DFT results

Task: estimate the optB88-vdW//rev-vdW-DF2 result for Co(CH2CHCH2)(CO)* → Co(CH2CHCH2)* + CO* on Si-terminated CoSi2(111) (remark: this method puts whole depositions too far uphill).
Answer: reaction energy (each species adsorbed separately) -0.34 eV

Task: estimate the RPBE//rev-vdW-DF2 result for HCO(ads) → CO(ads) + H(ads) on the Mo(111) surface (remark: not checked against measurements).
Answer: reaction energy (each species adsorbed separately) -0.56 eV

Q: What does RPBE//rev-vdW-DF2 give for the reaction EtCpH* → (EtCp)* + H* on Si-terminated IrSi(011) (axes b < a < c) (EtCpH: 1-ethylcyclopentadiene) (remark: not checked against measurements)?
A: The reaction energy (each species adsorbed separately) is 0.21 eV.

Task: estimate the optB88-vdW//rev-vdW-DF2 result for AlH(CH3)2I* → AlH(CH3)I* + CH3* on Al-terminated Al3Ti(110) (remark: this method puts whole depositions too far uphill; a bond is so stretched that an adsorbate may be little more than its pieces).
Answer: reaction energy (each species adsorbed separately) -0.03 eV

Q: What does RPBE//rev-vdW-DF2 give for CH3NH2* dissociation into CH3* and NH2* on Co(0001) (remark: not checked against measurements)?
A: The reaction energy (each species adsorbed separately) is 0.15 eV.

Task: estimate the RPBE//rev-vdW-DF2 result for CHOH(ads) → HCO(ads) + H(ads) on the Ru(0001) surface (remark: not checked against measurements).
Answer: reaction energy (each species adsorbed separately) -0.57 eV

Task: estimate the optB88-vdW//rev-vdW-DF2 result for H scission step SiHOC(CH3)(CHC(CH3)(O))* → SiOC(CH3)(CHC(CH3)(O))* + H* on the (111) facet of Rh (remark: not checked against measurements).
Answer: reaction energy (each species adsorbed separately) -0.03 eV

Task: estimate the rev-vdW-DF2//r²SCAN+rVV10 result for the reaction [C7H17NO2Si]H* + HfCl4 → [C7H17NO2Si]HfCl3* + HCl at a full inhibitor layer of (3-aminopropyl)triethoxysilane (bound by APTES + H* → SiC7H18NO2* + C2H6O; 1.4 per nm²), less one molecule per cell, on OH-terminated amorphous SiO2 (4.1 OH nm⁻²) (supercell area of 1.45 nm²) (remark: not checked against measurements; one patch of a glass that a learned potential made; the slab has a lower form).
Answer: reaction energy (from the separated reactants to the adsorbed products) 0.78 eV and reaction energy (from the separated reactants to the separated products) 0.78 eV

Q: What does RPBE//rev-vdW-DF2 give for the reaction Mo(N(CH3)2)3(NH2)* → Mo(HN(CH3)2)(N(CH3)2)2(NH)* on Mo/N-terminated β-Mo2N(001) (remark: this method puts whole depositions too far uphill)?
A: The reaction energy (each species adsorbed separately) is -0.04 eV.

Task: estimate the RPBE//rev-vdW-DF2 result for the reaction CH3CH2CH3* → CH3CH2CH2* + H* on Hf/N-terminated HfN(100) (remark: not checked against measurements; the program warned about an electronic state).
Answer: reaction energy (each species adsorbed separately) -0.19 eV

Q: What does PBE0-D3(BJ) on r²SCAN+rVV10 geometries give for the reaction B-N + NH3 → B-NH2 + H-N of one molecule with one B-N bond in a-BN with sp² hybridization (at one 1.51 Å bond selected for low transition-state and product energies, attacked B coordinated by 3 N, leaving N by 3 B, B–N–B angles of 105° and 135° to the breaking bond) (remark: the same calculation in r2SCAN+rVV10 missed its lab check on reaction energies; the glass is a bond-switching model)?
A: The reaction energy (from the free gas and the empty glass, negative if favourable) is -2.88 eV.

Q: What does RPBE//rev-vdW-DF2 give for the reaction Al(hfac)(CH3)2* → Al(hfac)(CH3)* + CH3* on Cu(111) (hfac: hexafluoroacetylacetonate) (remark: this method puts whole depositions too far uphill)?
A: The reaction energy (each species adsorbed separately) is 0.50 eV.

Task: estimate the r²SCAN+rVV10 result for the reaction NH2* + aniline → NHPh* + NH3 on amorphous Si3N4 surface with 4.3 NH2 nm⁻² and 4.3 NH nm⁻² (supercell area of 1.16 nm²) (remark: not checked against measurements; its edge-sharing tetrahedra may be unusually reactive; one patch of a glass that a learned potential made; the slab has a lower form).
Answer: reaction energy (from the separated reactants to the adsorbed products) -0.78 eV, reaction energy (from the separated reactants to the separated products) -0.27 eV and desorption energy of the gaseous product 0.51 eV

Q: What does HSE06-D3(BJ)//r²SCAN+rVV10 give for the reaction [C4H10O3P]H* + HfCl4 → [C4H10O3P]HfCl3* + HCl at a full inhibitor layer of butylphosphonic acid (bound by BuPO3H2 + OH* → PC4H10O3* + H2O; 3.3 per nm²) on OH-terminated amorphous HfO2 (6.7 OH nm⁻²) (supercell area of 1.19 nm²) (remark: not checked against measurements; one patch of a glass that a learned potential made)?
A: The reaction energy (from the separated reactants to the adsorbed products) is -0.86 eV.

Q: What does rev-vdW-DF2 give for the reaction IrCp(CO)* → Ir(Cp)* + CO* on Ir(111) (remark: this method puts whole depositions too far uphill)?
A: The reaction energy (each species adsorbed separately) is -0.37 eV.

Task: estimate the HSE06-D3(BJ)//r²SCAN+rVV10 with a CCSD(T) cluster correction result for the etch step (*Si)SiF3 + H2O(g) → *SiH + SiF3(OH)(g) (H2O breaking the last Si-Si back bond; once the site has reacted with 2 HF) on Si(110) surface with each topmost Si atom bonded to one H atom (in-plane cell area of 1.25 nm²) (remark: not checked against measurements; may include the relief of strain in an etched pit).
Answer: reaction energy (from the separated reactants to the separated products) -2.30 eV, reaction energy (from the separated reactants to the adsorbed products, before desorption) -2.63 eV and desorption energy of the gaseous product 0.33 eV